Computed values

removal of SH from gaseous AlH(SH) to leave AlH by r2SCAN-D4//ωB97X-D3(BJ) (remark: not checked against measurements) → bond cleavage energy at 0 K 2.93 eV
corundum (aluminium oxide), O-C pair (O(i)–C(Al)), charge +2, spin 1/2, about C1 symmetry, nucleus: O with 3 Al at 1.86 to 1.93 Å and 1 O at 2.08 Å, with the most spin by HSE06 → atomic p spin population ρ_p (PAW sphere) 0.641 electrons
ReO3(NH2) → ReO2(NH2) + O (gas phase) by CCSD(T)//ωB97X-D3(BJ) (remark: not checked against measurements; some of this molecule's thresholds have a large triples correction) → bond cleavage energy at 0 K 5.78 eV
the reaction BHN(CH3)2* → N(CH3)2* + BH* on Mo(110) by harmonic transition-state theory on r2SCAN+rVV10//rev-vdW-DF2 (remark: the same calculation in rev-vdW-DF2 missed its lab check on barriers) → log10 k_f(200 °C) in s⁻¹ -1.3, log10 k_f(300 °C) in s⁻¹ 1.2, log10 k_f(400 °C) in s⁻¹ 3.0, log10 of the site-normalized backward rate constant in s⁻¹ at unit coverages, 300 °C 3.8
single gas-phase pair of neutral Ne and Si atoms, zero of energy at infinitely separated atoms, lowest electronic state obtained by scalar-relativistic PBE0 (remark: not checked against measurements) → interaction potential at an internuclear distance of 0.35 Å 941.1 eV, interaction potential at an internuclear distance of 0.4 Å 672.9 eV, interaction potential at an internuclear distance of 0.45 Å 499.7 eV, interaction potential at an internuclear distance of 0.5 Å 384.7 eV, interaction potential at an internuclear distance of 0.6 Å 248.6 eV, interaction potential at an internuclear distance of 0.7 Å 148.6 eV
gas-phase reaction InCl2(OAc) → InCl2 + OAc by a collision-limit estimate on ωB97M-V//PBE0-D3(BJ) (remark: not checked against measurements) → log10 of the upper-bound first-order rate constant (s⁻¹) in the high-pressure limit at 200 °C -24.7, log10 of the upper-bound first-order rate constant (s⁻¹) in the high-pressure limit at 300 °C -17.0, log10 of the upper-bound first-order rate constant (s⁻¹) in the high-pressure limit at 400 °C -11.5
clean Si(001)-(2×1) with a single subsurface C dopant atom just under the site, reaction Si2H6(g) → Si2H5* + H* (dissociative adsorption) at the two atoms of one dimer (bare Si and bare Si), 2.36 nm² slab cell by transition-state theory on r2SCAN+rVV10 (remark: this method missed its lab check on barriers) → log10 of the rate coefficient in s⁻¹ for crossing the barrier out of the adsorbed state at 800 °C 10.8, log10 of the rate coefficient in s⁻¹ for crossing the barrier out of the adsorbed state at 1000 °C 10.9
bare (110) face of tungsten, reaction HfCp(NMe2)3 → C11H22HfN3* + H* (by C-H scission; HfCp(NMe2)3 = (cyclopentadienyl)tris(dimethylamido)hafnium) at a full inhibitor layer of 1,2,4-triazole (bound by triazole → C2H3N3*; 2.7 per nm²), less one molecule per cell,, lateral cell area: 1.48 nm² by rev-vdW-DF2//r2SCAN+rVV10 (remark: not checked against measurements) → apparent activation energy relative to the separated reactants -1.59 eV, surface reaction barrier starting from the adsorbed state 0.53 eV, ΔE_TS, inhibited minus uninhibited surface, each at its best site 1.07 eV, reaction energy before product desorption, relative to the separated reactants -2.86 eV
SiMe3(NEt2) adsorbed on α-cristobalite SiO2(101) with 4.9 single silanols per nm², associative (non-dissociative) adsorption at 0.61 nm⁻² by rev-vdW-DF2//r2SCAN+rVV10 (remark: the same calculation in r2SCAN+rVV10 missed its lab check) → E_ads (negative for stable adsorption) -0.93 eV
Al_Hf–V_O pair at the 180° (010) DW in polar o-phase Hf0.5Zr0.5O2 (Pca2_1), one defect pair of net charge +1 per 53 Å² of wall, located at (0, 0, 0) and (-0.25, -0.25, 0.25) of the non-polar parent cell, 3-coordinate oxygen site, cation species alternating plane by plane along c, tetragonal pattern conserved, polar layers in registry, oxygen remaining in its tetrahedral cation cage during wall motion by HSE06 on r2SCAN+rVV10 geometries (remark: not checked against measurements) → activation energy for motion of an equal area of pristine domain wall 0.145 eV
the gas-phase reaction CH3CHNC(CH3)NC(CH2)CH3 → CH3C(CH2)NCCH3 + CH3CHN by r2SCAN+rVV10//PBE0-D3(BJ) (remark: not checked against measurements) → heat of reaction, ΔH, at 298 K 306.1 kJ/mol
clean monoclinic HfO2(-111) slab, F atom (bonded to W, and to Hf of the surface; one of 2 alike) of intact adsorbed WF6, 0.76 nm⁻² coverage by PBEsol ΔSCF on r2SCAN+rVV10 geometries (remark: its lab check passed, but had no case like this; at best metastable, as a reacted form is lower) → F 1s core ionization energy (relative to the vacuum level of the surface with no adsorbate, calibrated using one experimental peak) 690.22 eV
an isolated pair of neutral Sb and Xe atoms, lowest electronic state found, relative to the separate atoms by scalar-relativistic LDA (remark: not checked against measurements) → interaction potential at an internuclear distance of 3.75 Å -0.066 eV, interaction potential at an internuclear distance of 4 Å -0.069 eV
monoclinic Hf0.5Zr0.5O2 (P21/c) missing 1.56% of its O atoms, with the resulting vacancies uncompensated, -2% biaxial strain relative to the polar phase's (111) plane, lowest-energy orientation for this phase, one Hf16Zr16O63 SQS cell by r2SCAN (remark: not checked against measurements; the monoclinic phase is strongly distorted) → average low-frequency dielectric constant at constant strain 21.1, static relative permittivity perpendicular to the film, strain fixed, long axis ~55° and twofold axis ~55° from the normal, normal in its acute angle 20.1, mean optical dielectric constant 4.86, smallest eigenvalue of the static ε_r tensor at zero strain change 15.6, intermediate principal component of the static permittivity tensor (clamped) 20.8, highest principal static relative permittivity at constant strain 27.0
a-Ga2O3, Ga atom (bonded to 5 O; 3.60 Å from the defect) at interstitial H (charge +1; as a hydroxyl; nearest metals Ga at 2.5 Å, Ga at 2.6 Å, Ga at 2.6 Å, Ga at 3.2 Å and Ga at 3.3 Å) by r2SCAN (remark: not checked against measurements; a learned potential made the glass; without the cell's charged background, about 0.2 eV higher per unit of positive charge; with the core hole its sign may differ) → Ga 1s binding energy shift without final-state effects, relative to the Ga average in the defect-free film -0.04 eV, initial-state Ga 1s core-level binding energy shift relative to the same atom in the defect-free structure -0.02 eV
antipolar orthorhombic Hf0.5Zr0.5O2 (Pbca) with 6.25 cat.% Al, 6.25 cat.% Y and charge-compensating oxygen vacancies (3.12% of O sites), 0 GPa, Hf14Zr14Al2Y2O62 quasirandom supercell, single configuration by r2SCAN+rVV10 → cell volume divided by the number of cation sites 33.21 Å^3